PBEsol ΔSCF on r²SCAN+rVV10 geometries run on (001) facet of monoclinic-phase HfO2, fluorinated to 7.6 bridging F per nm², surface Hf atom (bonded to 4 O and 2 F, and to F of the adsorbate; 1.1 Å below the adsorbate-free surface's top heavy atom) beside intact adsorbed CHF3, coverage 0.95 per nm² (remark: its lab check passed, but had no case like this; one of several forms of this termination; the surface is metastable, as it has a lower form; its calibration, in a metal, may not carry over; less sure for a transition metal in a compound) finished: EB(Hf 4f7/2) (adsorbate-free surface E_vac = 0, calibrated to one experimental line) = 22.38 eV